DFT results

Task: estimate the RPBE//rev-vdW-DF2 result for CH₃C(CH₂)C(CH₂)(CH₃)O on Ru(0001) (remark: the same calculation in rev-vdW-DF2 missed its lab check).
Answer: formation energy E_f with respect to gaseous CH₄, H₂O and H₂ 6.81 eV

Q: What does rev-vdW-DF2 give for MoH2(cyclo[C(CH2CH2)CHCHCHCH])(EtCp) adsorbed on Mo(110) (remark: this method missed its lab check)?
A: The formation energy, ΔE_form, using solid Mo, CH₄ gas and H₂ gas as references is 9.43 eV.

Task: estimate the DD-PBE0 result for incorporated water (one molecule, as H2O or two hydroxyls) in low-density InGaZnO₄ glass (ρ = 5.24 g·cm⁻³) (at a site beside a void where it rests at charge 0 as two hydroxyls, with O bonded to Zn at 2.04 Å, In at 2.21 Å, Zn at 2.27 Å, and O bonded to Zn at 1.98 Å, In at 2.15 Å, Fermi level at the conduction band minimum, against water vapour) (remark: a learned potential made the glass; not checked against measurements, and a related check on crystals missed; without dispersion; one site in one model).
Answer: defect formation energy E^f[X^q] for q = 0 -1.27 eV